{"formula": "V_O near the Al2O3/Al0.25Ga0.75N(0001) interface", "case": "1.1 Å into the amorphous Al2O3 from interface 2, the N face, (000-1), of Al0.25Ga0.75N against Al2O3, at a site bonded to 3 Al", "xc": "DFT-HSE06", "remark": "one site in one model; a metastable level; the defect moves or rebonds away from this site; this method missed its lab check", "Franck–Condon (vertical) charge transition level, +1 → 0, above the Al0.25Ga0.75N valence band edge [eV]": 2.49, "lattice relaxation energy following the vertical +1 → 0 transition [eV]": 0.97, "Franck–Condon (vertical) charge transition level, 0 → +1, above the Al0.25Ga0.75N valence band edge [eV]": 0.66, "lattice relaxation energy following the vertical 0 → +1 transition [eV]": 0.86, "ΔQ between the relaxed geometries of charge states +1 and 0 [amu^½ Å]": 3.3}